Calculated properties

a-As2Se3, reaction Se-Se + H2O → Se-OH + H-Se of one molecule with one Se-Se bond, single 2.36 Å Se–Se bond, a low-TS choice, attacked Se linked to 1 Se and 1 As, leaving Se linked to 1 Se and 1 As at an angle of 99° to the bond; transition-state theory on r2SCAN+rVV10 (remark: not checked against measurements; a learned potential made the glass; a higher saddle may lie on the way; no tunnelling or back reaction); decadic logarithm of the kinetic prefactor in s⁻¹ with the zero-point vibrational term at 900 °C: 11.9
low-cristobalite SiO2(101) (single-silanol coverage: 4.9 nm⁻²), band of the bend of OH bonded to Hf (mixed with the torsion of OH bonded to Si; one mode per cell) at the reacting site after the step O-HfCl2(OH)* + H2O → O-HfCl(OH)2* + HCl (earlier: HfCl4 binds at O-H and loses Cl as HCl, then H2O replaces the grafted group's Cl with OH, releasing HCl), 1.6 nm² per periodic cell; GGA-PBEsol (remark: not checked against measurements; the product may have lower forms; less sure, as it couples to atoms that were held); IR intensity per cell with the field normal to the surface: 4.9 km/mol
hydroxylated (0001) face of La2O3 in the hexagonal phase with an areal density of 10.0 OH per nm², band of the umbrella of CH3 bonded to Si (3 modes per cell) at the reacting site after the step O-H* + SiMe3(NMe2) → O-SiMe3* + HNMe2, 1.2 nm² per periodic cell; rev-vdW-DF2 (remark: such values missed their lab check in r2SCAN+rVV10; one of several forms of this termination; the product may have lower forms); harmonic vibrational frequency (intensity-weighted average): 1229 cm^-1
a-Ga-Zn-O (cation ratio Ga:Zn = 2:1), Ga atom (bonded to 4 O; 3.13 Å from the defect) at an O vacancy holding two H (charge 0; as two H on metals; the missing O was bonded to 2 Ga and 1 Zn; nearest metals Ga at 1.7 Å, Ga at 1.9 Å, Zn at 2.0 Å, Zn at 3.0 Å and Ga at 3.1 Å); LAK on r2SCAN geometries (remark: such values missed their lab check; a learned potential made the glass; the sign means little, as η is near 1); ⁷¹Ga quadrupolar coupling constant C_Q: -12.7 MHz
gas-phase dissociative ionization e⁻ + NbF4(NHtBu) → NbF3(NHtBu) + F⁺ + 2 e⁻; PBE0-D3(BJ)//ωB97X-D3(BJ) (remark: not checked against measurements); thermochemical threshold at 0 K: 22.53 eV
hydroxylated α-Al2O3(0001), with 15.3 bridging OH per nm², then modified (OH replaced by Br: 0.7 per nm²), recoil ejection of Br from the surface, one trajectory with 5.596 eV imparted along the outward normal to the topmost atom, Br, held to the surface by 1 Br-Al bond, 1.37 nm² surface cell at 0 K; r2SCAN molecular dynamics; potential energy change ΔV at 14.8 fs along the trajectory: 0.16 eV; potential energy change ΔV at 28.3 fs along the trajectory: 0.43 eV; potential energy change ΔV at 43.3 fs along the trajectory: 0.84 eV; potential energy change ΔV at 58.3 fs along the trajectory: 1.31 eV; potential energy change ΔV at 74.8 fs along the trajectory: 1.76 eV
a free-standing (100) film of 6 cation layers cut from polar orthorhombic (Pca21) ZrO2, polar axis c, 1×2 cell, bare, doped with 2 Dy for Zr and 1 O vacancy per 51 Å² cell, dopants in the middle layers; LDA on r2SCAN+rVV10 geometries (remark: not checked against measurements; the doped film is only metastable; includes a rearrangement of a face); solution energy per Dy, taking up bixbyite Dy2O3 and giving off monoclinic ZrO2: 0.448 eV per Dy; absolute change in vacuum-level offset upon doping: 0.28 eV
a-In-Zn-O (cation ratio In:Zn = 1:3), O atom (bonded to 4 Zn; 3.05 Å from the defect) at an O vacancy holding one H (charge +1; as H on metal; the missing O was bonded to 1 In and 3 Zn; nearest metals In at 1.8 Å, Zn at 2.1 Å, Zn at 2.2 Å, Zn at 2.2 Å and In at 3.3 Å); r2SCAN meta-GGA (remark: such values missed their lab check; a learned potential made the glass); ¹⁷O quadrupole coupling constant (C_Q): 2.11 MHz; η (EFG): 0.67
amorphous oxide with a metal composition of In:Ga:Zn = 1:3:2, O atom (bonded to 2 Ga and 1 Zn; 3.08 Å from the defect) at an O vacancy (charge 0; the missing O was bonded to 2 Ga and 1 Zn; nearest metals Ga at 1.7 Å, Ga at 1.7 Å, Zn at 2.8 Å, Ga at 3.2 Å and Ga at 3.3 Å); LAK on r2SCAN geometries (remark: such values missed their lab check; a learned potential made the glass); ¹⁷O quadrupole coupling constant (C_Q): 4.96 MHz
amorphous In-Zn oxide (In:Zn = 1:5), O atom (neighbours Zn at 1.98 Å (which has 4 O), Zn at 1.99 Å (4 O), Zn at 2.00 Å (4 O), Zn at 2.06 Å (4 O)), defect-free, quenched sample 1, 1 eV broadening, energy scale calibrated to ZnO's measured peak; r2SCAN with half a core hole (remark: not checked against measurements; a learned potential made the glass); O K-edge XANES peak height (absolute cross section, peak 1 of 2): 1.26 Mb; cross section at the 2nd of 2 maxima in the O K-edge NEXAFS: 0.46 Mb
monolayer AlInSeTe2 in the α-In2Se3 structure (bottom to top: Te-Al-Se-In-Te), fixed-lattice homogeneous reversal starting from fourfold metal below and sixfold above, s the path length over all atoms, polar form whose fourfold metal lies below; r2SCAN+rVV10 (remark: not checked against measurements); electric potential of the vacuum above relative to the vacuum below at s = 2.42 Å: -0.04 V; electric potential of the vacuum above relative to the vacuum below at s = 2.78 Å: 0.21 V; electric potential of the vacuum above relative to the vacuum below at s = 3.13 Å: 0.52 V; electric potential of the vacuum above relative to the vacuum below at s = 3.42 Å: 0.83 V; electric potential of the vacuum above relative to the vacuum below at s = 3.88 Å: 1.16 V; electric potential of the vacuum above relative to the vacuum below at s = 4.24 Å: 1.29 V
2H-WSe2, rhenium–hydrogen complex (Re_W–H_i), 2H polytype, at the measured lattice, charge +1, C2v symmetry, local vibrational mode: the 2nd highest of 3; r2SCAN meta-GGA; KE(defect H)/KE(mode): 0.99; polar angle θ of the displacement relative to c (defect H): 90 °
gas-phase ligand-exchange reaction TaH3(CH3O)2 + BH3 → TaH4(CH3O) + BH2OCH3; r2SCAN-D4//ωB97X-D3(BJ) (remark: not checked against measurements); heat of reaction ΔH at 298 K: 52.9 kJ mol⁻¹
bare cubic TaN(100), distorted, surface N atom (bonded to 2 Ta, and to C of the adsorbate; 0.8 Å above the adsorbate-free surface's top heavy atom) beside reacted CF (split into C (on N and Ta) and F (on Ta)), coverage 0.65 per nm²; r2SCAN on r2SCAN+rVV10 geometries (remark: the thin slab distorts; the surface is metastable, as it has a lower form; other products may be lower); initial-state Bader charge of N (no core hole): -1.32 e; N Bader charge (core-hole state, incl. hole charge): -1.24 e
hydroxylated rutile SnO2(110) with 4.7 terminal and 4.7 bridging OH groups per nm², reaction O-ZnEt* + H2O → O-Zn(OH)* + C2H6 (co-reactant's ligand exchange; following O-H* + ZnEt2 → O-ZnEt* + C2H6; the grafted Zn is bonded to one O and one OH of the surface), in-plane supercell area 1.29 nm²; r2SCAN+rVV10 (remark: sensitive to the slab's thickness); TS distance between the H and C atoms that become bonded: 1.44 Å; TS distance between the Zn and O atoms that become bonded: 2.12 Å; transition-state interatomic distance of the O–H bond broken in the reaction: 1.24 Å; transition-state interatomic distance of the Zn–C bond broken in the reaction: 2.12 Å; lower bound on ν_imag at the transition state: 1381 cm^-1
diffusion of the Si vacancy along the coincidence interface of Si-terminated NiSi2(111) with N-terminated TiN(111), 7:12 heterointerface supercell, azimuthal angle 10.9°, misfit strain of -2.8% and -2.8% accommodated in TiN; GGA-PBEsol (remark: the same calculation in r2SCAN missed its lab check; an idealized interface); [-101] migration barrier: 1.10 eV; [1-21] migration barrier: 1.10 eV; minimum migration barrier over directions, relative to the bulk value: -0.14 eV; migration barrier in the easiest direction minus the bulk's, plus the segregation energy: -0.21 eV
GaAs (F-43m) with Hg on 1.56% of the Ga sites (3.4×10²⁰ cm⁻³), periodic array of neutral dopants, at the undoped r2SCAN lattice; r2SCAN meta-GGA (remark: not checked against measurements); SOC-induced change in E_VBM − E_F (undoped host, rigid-band approximation, same hole concentration): 0.086 eV
tetragonal NbAl3 (space group I4/mmm), vacancy-mediated antimony diffusion, substitutional on the Al site, paired with an Al vacancy, chemical potentials limited by the elemental phases or spontaneous vacancy formation, competing compounds neglected; r2SCAN meta-GGA (remark: this method missed its lab check; diffusion in real samples may be far faster); diffusion activation energy at the equilibrium vacancy concentration under Nb-rich conditions: 2.18 eV; diffusion activation energy at the equilibrium vacancy concentration under Al-rich conditions: 2.83 eV
OH on Se's site in free-standing monolayer SnSe (puckered); rev-vdW-DF2; charge state with the lowest formation energy at midgap E_F: 1 e
the aqueous cleavage of the Ge-O bond of GeF3-OSi(OH)3 (a cluster model of a silicate of Ge) by water, 3 further explicit waters, in pure water, associative path; LC-ωPBE-D3(BJ)/SMD//B3LYP-D4 (remark: this method missed its lab check; in ωB97M-V/SMD it lies below a neighboring minimum, so is no barrier from that side); free energy of the H-transfer transition state TS4 relative to the isolated reactants at 25 °C: -18.2 kJ mol⁻¹
Co diffusion along the coincidence interface of Cu(111) with Al-terminated wurtzite AlN(0001), 13:9 heterointerface supercell, azimuthal angle 13.9°, misfit strain of -2.2% and -2.2% accommodated in AlN; r2SCAN meta-GGA (remark: this method missed its lab check; an idealized interface); energy of substitutional Co above the most favourable Co configuration there: 0.00 eV; E(Co_Cu + V_Cu pair) − E(most stable Co state there): 1.04 eV; E(Co interstitial or interstitialcy) − E(most stable Co state there): 2.11 eV
amorphous oxide with a metal composition of In:Ga:Zn = 1:2:1, O atom (bonded to 1 In and 2 Ga at 1.82 to 2.04 Å), no defects, quench #8; LAK on r2SCAN geometries (remark: such values missed their lab check; a learned potential made the glass; the sign means little, as η is near 1); ¹⁷O quadrupole coupling constant (C_Q): -3.45 MHz
AlCpCl adsorbed on Al-terminated D023-ZrAl3(110); RPBE//rev-vdW-DF2 (remark: the same calculation in rev-vdW-DF2 missed its lab check); ΔE_f [Al(s), CH4(g), HCl(g), H2(g) reference]: 4.74 eV
OH⁻-mediated Si–N bond scission in the SiCN model cluster SiF3-NHSi(CH3)3 in water, 1 M etchant, 3 more waters treated explicitly, associative channel; PBE0-D3(BJ)/SMD//B3LYP-D4 (remark: this method missed its lab check; the change with temperature is unreliable; another path, with a much lower barrier, may be taken instead; ωB97M-V's Si-N barriers are far below those from measured etch rates); lg(k/s⁻¹) per bond from Eyring theory at 80 °C and c(etchant) = 1 mol/L: 6.0
Cp2Mg/Ti(0001), bare surface, 0.84 intact molecules per nm²; r2SCAN+rVV10 (remark: the slab's magnetism is unchecked; the slab's magnetism is probably much exaggerated; at best metastable, as a reacted form is lower in r2SCAN+rVV10); surface deformation energy: 0.54 eV; energy cost of distorting the adsorbate from its free geometry to its adsorbed geometry: 4.51 eV; interaction energy between the distorted adsorbate and distorted surface: -8.17 eV; E_c^nl contribution to E_ads: -0.68 eV
4H-SiC (space group P6_3mc), boron–chlorine complex (B_Si–Cl_C), 4H polytype, charge +1, spin 1/2, on the hexagonal site of C and the quasi-cubic site of Si, about C1 symmetry, nucleus: Si with 4 C at 1.89 to 1.90 Å and 1 Si at 2.64 Å, 2.64 Å from the atom with the most spin; DD-PBE0 on HSE06 geometries; spin density integrated over the atom's Voronoi cell: 0.052 electrons
the reaction SiF3N(CH3)2* → N(CH3)2* + SiF3* on Si/Ti-terminated Ti5Si3(0001); rev-vdW-DF2 (remark: this method missed its lab check; the program warned about an electronic state); activation energy (E_a) relative to the adsorbed reactant state: 0.53 eV; transition-state energy relative to the gas-phase reactant: -1.57 eV
gaseous GeMeCl2, name: dichloro(methyl)germanium; G0W0@ωB97X-D3(BJ)//ωB97X-D3(BJ) (remark: not checked against measurements); BE of occupied level 1 (levels counted from the highest, degeneracies grouped): 9.0 eV; BE of occupied level 2 (levels counted from the highest, degeneracies grouped): 11.5 eV; BE of occupied level 3 (levels counted from the highest, degeneracies grouped): 11.7 eV; BE of occupied level 4 (levels counted from the highest, degeneracies grouped): 12.0 eV; BE of occupied level 5 (levels counted from the highest, degeneracies grouped): 12.3 eV; BE of occupied level 6 (levels counted from the highest, degeneracies grouped): 12.7 eV
cubic Ir (space group Fm-3m), random substitution of iridium by tin, N_defects/N_sites = 5.8/100; GGA-PBEsol; d_min(Sn–Sn): 2.92 Å; minimum interatomic distance r_min for Sn-Ir pairs: 2.66 Å; d_min(Ir–Ir): 2.64 Å
amorphous oxide with a metal composition of In:Ga:Zn = 4:2:3, O atom (bonded to 1 In, 1 Ga and 1 Zn; 2.69 Å from the defect) at interstitial H (charge -1; as H on metal; nearest metals Zn at 1.6 Å, In at 2.0 Å, Zn at 2.7 Å, Zn at 2.8 Å and Zn at 3.1 Å); LAK on r2SCAN geometries (remark: such values missed their lab check; a learned potential made the glass; usually not the lowest form at this charge; includes a lasting rearrangement of the glass; the sign means little, as η is near 1); ¹⁷O quadrupole coupling constant (C_Q): 4.10 MHz
monoclinic HfO2 (space group P21/c), In on Hf's site next to Y on Hf's site, charge -1, spin 1/2, about C1 symmetry, nucleus: O with 2 Hf at 2.10 to 2.13 Å and 1 In at 2.50 Å, with the most spin; HSE06 hybrid DFT (remark: this charge is never the stable one); ¹⁷O isotropic hyperfine coupling constant: -43.3 MHz; anisotropic part b of the ¹⁷O hyperfine interaction (A∥ = a_iso + 2b): -120 MHz; ¹⁷O quadrupole coupling constant: -14.3 MHz; quadrupole asymmetry parameter: 0.28; spin density integrated over the atom's Voronoi cell: 0.793 electrons; atomic s spin population ρ_s (PAW sphere): 0.011 electrons
CH3F* → CH3* + F* on θ-CuAl2(101) (Al/Cu-terminated); RPBE//rev-vdW-DF2; activation energy (E_a) relative to the adsorbed reactant state: 0.50 eV; transition-state energy relative to the gas-phase reactant: 0.56 eV